4H-SiC [P63mc], vacancy of Si next to interstitial F, 4H polytype, charge -1, Cs symmetry
functional: RPBE at r2SCAN's lattice
remark: the ground state's spin is unsure
bond length F-C (at the defect): 1.451 Å